Computed values

Calculations on the etch step (*O)2SiF2 + HCl(g) + NH3(g) → (*O)SiClF2 + *OH + NH3(g) (HCl breaking the Si-O back bond, with NH3 as the proton's relay; once the site has reacted with 1 HF) on SiO₂ (amorphous, OH surface density 4.1/nm²) (site: Si, initial bonds: F 1.57 Å, F 1.58 Å, O 1.60 Å, O 1.61 Å, bond broken: 1.61 Å, cell area: 1.45 nm²) with r²SCAN+rVV10 (remark: one patch of a glass that a learned potential made; one site of one small amorphous model; the surface is metastable, as it has a lower form) yield a ZPVE term in ΔE_r (sep. reactants → sep. products) of 0.12 eV.